First-principles data

When a (11-20) slab of rhombohedral NaLuSe2 (R-3m, no. 166) (10.0 Å thick layer) is calculated with r²SCAN+SOC, the IP is 4.9 eV.
When triclinic Mg3Ti5BiO15 (P1, no. 1) (two dopants in close proximity) is calculated with HSE06, the computed maximum bandgap in the neighbourhood of the Fermi energy is 2.348 eV, the computed electronic gap between occupied and empty levels is 2.348 eV and the pair interaction energy (negative = attractive) is -0.909 eV.
When a (1 1 0) slab of tetragonal Ta2Nb2CrN5 (I4mm, no. 107) (6.5 Å thick layer) is calculated with PBEsol (remark: not the ground state; doubtful), the DOS near E_F (about ±0.2 eV) is 0.500 states/eV per atom.
We ran HSE06 on a (0 0 1) slab of monoclinic CsInBr2 (C2/c, no. 15) (6.7 Å thick layer) and found that its conduction band minimum below the vacuum level is 1.6 eV.
We ran SevenNet-0 (machine-learned potential) on monoclinic Sr2Sc2O5 (C2/m, no. 12) (remark: without LO-TO splitting) and found that its highest Γ-point phonon frequency is 587 cm-1.
We ran LDA on monoclinic Ru3CuNiAl5 (Pm, no. 6) and found that its DOS near E_F (about ±0.4 eV) is 0.291 states/eV per atom.
We ran r2SCAN on Pt replacing Fe in orthorhombic FeNi5 (Amm2, no. 38) (site fraction 1/6) and found that its energy of substitution is 0.0 eV.
We ran GAM on Zn replacing Al (next to 6 Ni) in trigonal Pt2Ni2Cu2Al9 (P-3m1, no. 164) (site fraction 1/27) and found that its DOS near E_F (about ±0.4 eV) is 0.242 states/eV per atom.
We ran HSE06 on a (1 0 0) slab of monoclinic PdAu2Sn6 (C2/m, no. 12) (5.0 Å thick layer) and found that its WF is 4.4 eV.
We ran PBEsol on Fe replacing Co in hexagonal CaCo2In9 (P6/mmm, no. 191) (site fraction 1/6) and found that its DOS near E_F (about ±0.4 eV) is 0.380 states/eV per atom.
When triclinic Cs3YF6 (P-1, no. 2) is calculated with HSE06, the computed maximum bandgap in the neighbourhood of the Fermi energy is 8.056 eV and the computed electronic gap between occupied and empty levels is 8.056 eV.
When triclinic Ba2Se3 (P-1, no. 2) is calculated with PBEsol, the average volume per atom is 33 Å³/atom.